Sc substituting for Al at the asymmetric 35.4° grain boundary (1 -4 1)/(-11 -4 5) (Σ27) in L12 Al3Sc, minimum-energy configuration among those tested, 0.94 antisite atoms/nm² by r2SCAN meta-GGA (remark: not checked against measurements) → average segregation energy per antisite atom relative to a substitutional site in bulk Al3Sc (negative if bound) -1.62 eV